At the DFT (PBEsol) level, rock-salt CaSe (space group Fm-3m) shows a cell volume per atom of 25.4 Å³ per atom. According to rigid-ion Morse (force field), ordered Sn0.5Ge0.5O2 (space group Cmmm) (1 + 1 superlattice) has a cell volume per atom of 10.6 Å³ per atom. According to DFT (PBE), Pt3SnPbTeS (space group R3m) (1 + 1 superlattice) has a cell volume per atom of 23.7 Å³ per atom. At the DFT (r2SCAN) level, 2H-aluminum phosphide shows a cell volume per atom of 20.6 Å³ per atom.